DFT results

1. 4H-CSi, complex formed by a fluorine dopant on a carbon site and a silicon monovacancy, 4H polytype, charge -3, C1 symmetry, atom: the defect's F, with 1 Si as neighbours: r2SCAN meta-GGA Einstein frequency along the stiffest axis (all other atoms fixed) 630 cm-1, single-atom vibrational frequency along the axis of intermediate stiffness with all other atoms frozen 298 cm-1, lowest vibrational wavenumber from the single-atom partial Hessian (all other atoms frozen) 232 cm-1
2. alpha-quartz O2Si, carbon in an interstitial position, charge -2, C1 symmetry, atom: the defect's C, with 1 O and 2 Si as neighbours: PBEsol at r²SCAN's lattice Einstein frequency along the stiffest axis (all other atoms fixed) 978 cm-1
3. monoclinic HfO2 (P21/c), Si on Hf's site next to a vacancy of O, charge -1, at a 3-fold site of O, C1 symmetry, atom: the defect's Si, with 2 O and 1 Hf as neighbours: PBEsol at r²SCAN's lattice Einstein frequency along the stiffest axis (all other atoms fixed) 447 cm-1
4. Si, carbon-vacancy complex, charge -1, Cs symmetry, atom: the defect's C, with 3 Si as neighbours: r2SCAN meta-GGA Einstein frequency along the stiffest axis (all other atoms fixed) 715 cm-1, single-atom vibrational frequency along the axis of intermediate stiffness with all other atoms frozen 708 cm-1, lowest vibrational wavenumber from the single-atom partial Hessian (all other atoms frozen) 322 cm-1
5. β-Si3N4 (P63/m), O on N's site next to a vacancy of N, charge 0, C1 but nearly Cs symmetry, atom: the defect's O, with 2 Si as neighbours: r2SCAN meta-GGA Einstein frequency along the stiffest axis (all other atoms fixed) 829 cm-1, single-atom vibrational frequency along the axis of intermediate stiffness with all other atoms frozen 543 cm-1, lowest vibrational wavenumber from the single-atom partial Hessian (all other atoms frozen) 352 cm-1